Computed values

compound, space group, case, method, result
Rb2PaF7, C2/c, "(10-1) surface, ending in F over Rb", DFT-r2SCAN, tensile surface stress τ averaged over in-plane directions 0.1 N/m
BaCu₂O₂(1 0 1) surface, I4₁/amd, "terminated by half a layer of Cu over BaO, from the bulk band edges", DFT-HSE06, electron affinity χ 0.7 eV
KAuF₆(112̄0) surface, R3̄m, "terminated by 2 F over KAuF₂, from the bulk band edges", DFT-HSE06, E_vac − E_VBM 10.8 eV
Pd₂Si(101̄0) surface, P6̄2m, terminated by Pd over Si, DFT-r2SCAN, surface energy per unit area 1.5 J m⁻²